DFT results

Calculations on the (110) surface of zinc-blende SiGe (F-43m) (9.9 Å film, hydrogen-capped) with LAK (remark: doubtful: it includes the strain energy of another functional's geometry) yield a surface energy relative to the bulk and H2 molecules of 0.135 J/m².
Calculations on ST12 Ge (001) (d_slab = 5.3 Å, hydrogen termination) with PET-OMat-S (machine-learned potential) yield a surface energy relative to the bulk and H2 molecules of 0.342 J/m².